Simulation summary

crystal & case & theory & product of bulk resistivity and electron mean free path, ρ₀λ, for constant mean free path [×10⁻¹⁶ Ω m²] \\
\hline
Cu3Au-type Pt$_3$Sc & r2SCAN lattice parameters and atomic positions & LAK & 10.2 \\